Calculated properties

| Crystal | Case | Method | Remark | Result |
|---|---|---|---|---|
| H2O2 adsorbed on the Rh(111) surface with 1.9 preadsorbed acetylacetonate ligands per nm² | 1.57 nm² cell, acac: acetylacetonate | rev-vdW-DF2 | an adsorbed state may be short-lived | total net Bader charge summed over the adsorbate atoms 0.04 e; adsorption-induced work function change -0.14 eV; highest harmonic vibrational frequency of the adsorbate 3188 1/cm |
| Al(CH3)2Cl(ads) on (Al,Sc)-terminated Al3Sc(111) with preadsorbed Al (16.4 nm⁻²) | lateral cell area: 1.16 nm² | rev-vdW-DF2 | the surface itself rearranges; an adsorbed state may be short-lived | total net Bader charge summed over the adsorbate atoms -0.28 e; adsorption-induced work function change 0.24 eV; highest harmonic vibrational frequency of the adsorbate 3009 1/cm |
| BCl3 on fluorinated α-Al2O3(0001), terminal F density 5.1 nm⁻², bridging F density 5.1 nm⁻² | molecular adsorbate, areal density 0.73 nm⁻² | r2SCAN+rVV10 | at best metastable, as a reacted form is lower in r2SCAN+rVV10 | q_ads (Bader, net) 0.04 e; vacuum-level change caused by the adsorbate -0.38 eV |
| SiHI2 adsorbed on Si-terminated PtSi(011) (axes b < a < c) precovered with 4.4 PF3 per nm² | lateral cell area: 1.58 nm² | rev-vdW-DF2 | the layer rearranges into a lower form than its reference; an adsorbed state may be short-lived; the search may have missed a lower arrangement of the layer | total net Bader charge summed over the adsorbate atoms 0.11 e; adsorption-induced work function change -0.32 eV; highest harmonic vibrational frequency of the adsorbate 2168 1/cm |
| W(NtBu)2(NMe2)2 adsorbed on bare TiN(111), ending in Ti | molecular adsorbate, areal density 0.68 nm⁻² | r2SCAN+rVV10 | partly dissociated, with a bond stretched by over 18%; may include a change of the slab's magnetic state; the slab's magnetism is unchecked; the slab's magnetism is probably much exaggerated; at best metastable, as a reacted form is lower in r2SCAN+rVV10 | q_ads (Bader, net) -3.15 e; work function change upon adsorption -1.61 eV; size of the Hirshfeld-partitioned spin moment on the adsorbed species 0.69 μB |
| CH3CC adsorbed on the Co/Si-terminated CoSi2(110) surface | - | rev-vdW-DF2 | - | total net Bader charge summed over the adsorbate atoms -1.44 e; Δφ on adsorption at 1.21 nm² per adsorbate -0.35 eV; highest harmonic vibrational frequency of the adsorbate 3023 1/cm |
| C2H2 adsorbed on the Al-terminated (001) face of θ-CuAl2 after nitrogen preadsorption to 5.5 atoms per nm² | lateral cell area: 1.46 nm² | rev-vdW-DF2 | the surface itself rearranges; the layer rearranges into a higher form than its reference, and a lower one may exist; an adsorbed state may be short-lived | total net Bader charge summed over the adsorbate atoms -1.67 e; adsorption-induced work function change -0.45 eV; highest harmonic vibrational frequency of the adsorbate 2942 1/cm |
| SiH2I adsorbed on Ru/Si-terminated CsCl-type RuSi(110) precovered with 7.2 Cl per nm² | lateral cell area: 0.97 nm² | rev-vdW-DF2 | the surface itself rearranges; the layer rearranges into a higher form than its reference, and a lower one may exist | total net Bader charge summed over the adsorbate atoms 0.19 e; adsorption-induced work function change -0.04 eV; highest harmonic vibrational frequency of the adsorbate 2166 1/cm |
| COOH on CO-precovered Mo(110) (7.1 CO/nm²) | lateral cell area: 1.12 nm² | rev-vdW-DF2 | - | total net Bader charge summed over the adsorbate atoms -0.64 e; adsorption-induced work function change -0.24 eV; highest harmonic vibrational frequency of the adsorbate 3294 1/cm |
| HCO on CH3-precovered Ru(0001) (5.9 CH3/nm²) | lateral cell area: 1.02 nm² | rev-vdW-DF2 | an adsorbed state may be short-lived | total net Bader charge summed over the adsorbate atoms -0.49 e; adsorption-induced work function change 0.33 eV; highest harmonic vibrational frequency of the adsorbate 2782 1/cm |
| atomic I adsorbed on Si-terminated NiSi2(111) precovered with 7.8 CO per nm² | 1.15 nm² cell | rev-vdW-DF2 | an adsorbed state may be short-lived; the layer has a lower arrangement that the search missed; the layer is metastable | total net Bader charge summed over the adsorbate atoms -0.41 e; adsorption-induced work function change -0.02 eV; highest harmonic vibrational frequency of the adsorbate 125 1/cm |
| SiH2I2 on δ-Ni2Si(100) in the b < a < c setting, Ni-terminated, precovered with I (5.7 nm⁻²) | lateral cell area: 1.05 nm² | rev-vdW-DF2 | an adsorbed state may be short-lived | total net Bader charge summed over the adsorbate atoms 0.05 e; adsorption-induced work function change -0.01 eV; highest harmonic vibrational frequency of the adsorbate 2187 1/cm |